Computed values

crystal  symmetry  functional  formation energy [eV per atom]
HgRh2Sn  #225  PBEsol  -0.22
BaFe2HoO5  #123  PBEsol  -2.28
K3Nb3O6(BO3)2  P31m  r²SCAN  -2.75
CdNa2O4Si  #121  r²SCAN  -2.19
NaCa3Cu2O6  Cm  PBEsol  -1.98
Al11GaO17  #194  r²SCAN+rVV10  -3.18
ClRhSe  #186  r²SCAN+rVV10  -0.76
GeInTe3  #148  HSE06  -0.27
Cd4LuNi  #63  r²SCAN  -0.17
BrNbO2  #40  r²SCAN+D4  -2.38
Li2TeO3  Cmc21  r²SCAN+rVV10  -1.73
Cs2Ni3S4  #194  r²SCAN  -0.90